* GaOSr₃ [Pm3̄m, no. 221]: DFT-LDA ν (Hill average) 0.289, longitudinal wave speed c_L in a polycrystal 4.163 km s⁻¹, aggregate shear-wave velocity V_S 2.267 km s⁻¹, Debye temperature derived from elastic moduli 257.3 K
* BiSb (bismuth antimonide) [R3m, no. 160]: RPA@r2SCAN (remark: doubtful: it includes the strain energy of another functional's geometry) ΔH_mix from the R3̄m end members Bi and Sb -3.639 meV atom⁻¹
* PdPtScSn [F4̄3m, no. 216]: MS-PBEl formation energy per atom -1.0 eV/atom
* Ba₂Cu₃S₅ [Cmmm, no. 65], (001) plane strained biaxially by +2%: HISS (remark: doubtful: it relaxed to a cell whose proportions differ from the given one's by over 8%) calculated band gap 0.0 eV
* Sc4GaB3O12 [P-1]: TM volume per atom 12 Å³ per atom
* CuScSn [P6₃mc, no. 186]: PET-OMAD-S (machine-learned potential) lowest zone-center optical phonon frequency (negative if imaginary) 99.27 1/cm
* HgSiF6 [R-3]: GGA-PBEsol calculated band gap 3.0 eV
* Mg2ZnO3 [Immm], at 2 GPa: r²SCAN volume per atom 9 Å³ per atom
* Ga₄N₃Sb [P3m1, no. 156], at the lattice parameters of Ga₄N₃As: r²SCAN average distance from each atom to its closest neighbor 2.001 Å, mean bond length between the Sb site and its 4 nearest neighbours 2.535 Å
* Sc4TiO4 [I4/m], on the lattice of Sc4TiN4: r²SCAN (remark: doubtful) basal-plane resistivity due to electron-phonon scattering at 300 K 111.1 μΩ-cm, phonon contribution to the c-axis resistivity at 300 K 258.7 μΩ-cm, electron-phonon coupling constant λ 1.268, electron MFP at 300 K 1.244 nm
* 3R-NbSe2 [R3m], -0.5% uniaxial strain along [11-20]: HSE12s mean density of states in a window of roughly ±0.2 eV centred on E_F 0.765 states/eV per atom, Fermi-surface average of v_F 2.782 10⁵ m/s
* HO₃ScSr₂ [I4mm, no. 107], at the lattice parameters of Sr₂AlO₃H: GGA-PBEsol static dielectric constant 14
* Ba₂NaSr [Cmmm, no. 65]: rSCAN mean density of states in a window of roughly ±0.2 eV centred on E_F 1.295 states/eV per atom, Fermi-surface average of v_F 2.527 10⁵ m/s
* AlIr₂Zn [P4/mmm, no. 123]: DFT-LDA formation energy per atom -0.7 eV/atom
* CrH₆Na₃ [R3̄, no. 148]: vdW-DF-cx volume per atom 11 Å³ per atom
* AgNO3 [R-3c]: GGA-PBEsol maximum zone-centre vibrational frequency of the computational cell 1308 1/cm